At the PET-OMAD-S+D3(BJ) (machine-learned potential) level, ScSbSe₃ in P2₁/m, #11 (-1% strain applied along the [100] axis) shows an energy relative to the unstrained cell of 0.092 meV/atom and a uniaxial stress, positive in tension of -0.392 GPa.
According to MACE-MPA-0 (machine-learned potential), NbRhGe in F-43m, #216 (+0.5% strain applied along the [110] axis) has an energy relative to the unstrained cell of 0.250 meV/atom and a uniaxial stress, positive in tension of 0.886 GPa.
According to MS-PBEl, Ca₂ThS₄ in Cmmm, #65 (-4.5% strain applied along the [001] axis) has an energy relative to the unstrained cell of 16.83 meV/atom and a uniaxial stress, positive in tension of -4.128 GPa.
At the PET-OMAD-S (machine-learned potential) level, chalcopyrite CuBS₂ (+1.5% biaxial strain parallel to (100)) shows an energy relative to the unstrained cell of 3.329 meV/atom and a mean in-plane stress, positive in tension of 2.585 GPa.
At the PET-MAD-S 1.6 (machine-learned potential) level, FrCs₄HBr₄ in I4/m, #87 (+1.5% strain applied along the [100] axis) shows an energy relative to the unstrained cell of 0.637 meV/atom and a uniaxial stress, positive in tension of 0.257 GPa.
At the MACE-MPA-0 (machine-learned potential) level, B5N2P2As in I-4m2 (-3% uniaxial strain along [001]) shows an energy relative to the unstrained cell of 4.911 meV/atom and a uniaxial stress, positive in tension of -5.449 GPa.
According to DFT (LDA), PbCdSnS₃ in P3m1, #156 (-0.75% biaxial strain parallel to (0001)) has an energy relative to the unstrained cell of 0.826 meV/atom and a mean in-plane stress, positive in tension of -0.750 GPa.
According to DFT (PBEsol), ilmenite CdSnO₃ in R-3, #148 (+2.4% biaxial strain parallel to (10-10)) has an energy relative to the unstrained cell of 9.003 meV/atom and a mean in-plane stress, positive in tension of 4.511 GPa.
At the AIREBO (force field) level, C in Fd-3m, #227 (-1.5% strain applied along the [110] axis) shows an energy relative to the unstrained cell of 5.465 meV/atom and a uniaxial stress, positive in tension of -21.00 GPa.
According to r2SCAN-L, α-GaN ([1-100]–[11-20] shear strain: +2.25%) has an energy relative to the unstrained cell of 1.313 meV/atom and a shear stress of 2.457 GPa.
According to DFT (PBEsol), ordered ZnS₀.₂₅Se₀.₇₅ in P3m1, #156 (-1% biaxial strain parallel to (0001)) has an energy relative to the unstrained cell of 1.863 meV/atom and a mean in-plane stress, positive in tension of -1.402 GPa.
According to DFT (r2SCAN), Zn₅S₂Se₂Te in R3m, #160 (-1.5% biaxial strain parallel to (10-10)) has an energy relative to the unstrained cell of 3.875 meV/atom and a mean in-plane stress, positive in tension of -1.858 GPa.
At the DFT (r2SCAN) level, ZnS in P3m1, #156 ([0001]–[1-100] shear strain: +3.6%) shows an energy relative to the unstrained cell of 2.399 meV/atom and a shear stress of 1.089 GPa.
According to revTPSS, Al₆P₃AsSb₂ in P3m1, #156 (+0.5% strain applied along the [0001] axis) has an energy relative to the unstrained cell of 0.236 meV/atom and a uniaxial stress, positive in tension of 0.657 GPa.
At the DFT (PBEsol) level, AgSeO₃ in P2₁/m, #11 (+3% biaxial strain parallel to (001)) shows an energy relative to the unstrained cell of 8.269 meV/atom and a mean in-plane stress, positive in tension of 3.425 GPa.
At the SCAN level, β-WSi₂ (+1.6% strain applied along the [11-20] axis) shows an energy relative to the unstrained cell of 4.035 meV/atom and a uniaxial stress, positive in tension of 6.154 GPa.
At the rVV10 level, PbBrI in P2₁/m, #11 (-2% biaxial strain parallel to (100)) shows an energy relative to the unstrained cell of 2.676 meV/atom and a mean in-plane stress, positive in tension of -0.550 GPa.
According to GFN1-xTB (tight binding), fluorite-type CoSi₂ (+3% biaxial strain parallel to (110)) has an energy relative to the unstrained cell of 12.63 meV/atom and a mean in-plane stress, positive in tension of 4.529 GPa.
According to MACE-MPA-0 (machine-learned potential), Nb4B2SnTe in P-6m2 (-1.2% uniaxial strain along [11-20]) has an energy relative to the unstrained cell of 1.401 meV/atom and a uniaxial stress, positive in tension of -2.310 GPa.
According to DFT (r2SCAN), Mn3ZnC in Pm-3m (+2.4% biaxial strain in the (110) plane, other dimensions held) (remark: doubtful) has an energy relative to the unstrained cell of 13.13 meV/atom.
At the PET-MAD-S 1.6+D3(BJ) (machine-learned potential) level, ordered In₀.₅Al₀.₅Sb in P-4m2, #115 (-1.6% biaxial strain parallel to (001)) shows an energy relative to the unstrained cell of 3.321 meV/atom and a mean in-plane stress, positive in tension of -1.056 GPa.
According to GFN1-xTB (tight binding), Cu in Fm-3m, #225 (+2% strain applied along the [001] axis) has an energy relative to the unstrained cell of 0.434 meV/atom and a uniaxial stress, positive in tension of 0.582 GPa.
At the DFT (PBEsol) level, MgSnP₂O₈ in C2/m, #12 (-1.5% biaxial strain in (100), no Poisson relaxation) shows an energy relative to the unstrained cell of 4.191 meV/atom and a mean in-plane stress, positive in tension of -4.062 GPa.
At the PET-OMAD-S (machine-learned potential) level, Ag₂CdGeTe₂Se₂ in C2, #5 (-0.75% biaxial strain parallel to (100)) shows an energy relative to the unstrained cell of 0.435 meV/atom and a mean in-plane stress, positive in tension of -0.323 GPa.